Computed values

We ran GGA-PBEsol on Li2 Mg1 Si1 Te4 in I-42m (uniaxial [100] strain of +2%, laterally clamped) and found that its lowest zone-centre optic mode frequency (negative when imaginary) is 44.10 cm-1, its one-third of the trace of the high-frequency dielectric tensor is 6.480 and its orientationally averaged refractive index in the long-wavelength limit is 2.546.
We ran r²SCAN on Al3 Bi2 Ga1 P2 in R3m ((0001) biaxial strain, ε = -1.5%) and found that its lowest zone-centre optic mode frequency (negative when imaginary) is 29.94 cm-1.
When InN in F-43m (+0.8% biaxial strain in the (001) plane) is calculated with vdW-DF2, the lowest zone-centre optic mode frequency (negative when imaginary) is 399.6 cm-1.
We ran MACE-MPA-0 (machine-learned potential) on Mg2HgZn3Te6 in P3m1 (on the lattice of Cd2HgZn3Te6) and found that its lowest zone-centre optic mode frequency (negative when imaginary) is 20.55 cm-1.
When Rb4 S1 Se1 in P4/mmm is calculated with HSE03+SOC, the lowest zone-centre optic mode frequency (negative when imaginary) is 45.61 cm-1.
We ran r²SCAN on Ag1 O4 P1 Zn1 in I-4 and found that its lowest zone-centre optic mode frequency (negative when imaginary) is 76.66 cm-1, its one-third of the trace of the high-frequency dielectric tensor is 2.901, its orientationally averaged refractive index in the long-wavelength limit is 1.703 and its birefringence (ne − no) is -0.011.
When Al1 In2 La1 O6 in R-3 is calculated with GGA-PBEsol, the lowest zone-centre optic mode frequency (negative when imaginary) is 104.0 cm-1, the one-third of the trace of the high-frequency dielectric tensor is 4.105 and the orientationally averaged refractive index in the long-wavelength limit is 2.026.
We ran GGA-PBEsol on hexagonal LiO in P63/mmc (+4.5% [0001]/[11-20] shear strain) and found that its lowest zone-centre optic mode frequency (negative when imaginary) is 127.0 cm-1, its one-third of the trace of the high-frequency dielectric tensor is 3.160 and its orientationally averaged refractive index in the long-wavelength limit is 1.778.